Computed values

compound & space group & system & functional & remark & relative energy vs. P4/nmm ordering [meV atom⁻¹] \\
\hline
tetragonal Ca$_{2}$TeSe & P4mm, tetragonal & P4mm site ordering, fraction of unlike pairs = 33% & HSE06 hybrid DFT & doubtful: it includes the strain energy of another functional's geometry & 5.169 \\
L10 AuPd & P4/mmm, tetragonal & - & r2SCAN meta-GGA & - & -37.22 \\